Simulation summary

[HSE06 on r2SCAN geometries] low-density amorphous structure of InGaZnO4 at 4.75 grams per cubic centimetre, O atom (bonded to 1 In, 1 Ga and 2 Zn; 3.26 Å from the defect) at interstitial H (charge +1; as a hydroxyl; nearest metals Zn at 2.3 Å, Zn at 2.4 Å, In at 2.6 Å, Zn at 2.7 Å and Ga at 2.9 Å) (remark: such values missed their lab check; a learned potential made the glass): nuclear quadrupole coupling constant C_Q of ¹⁷O = 3.39 MHz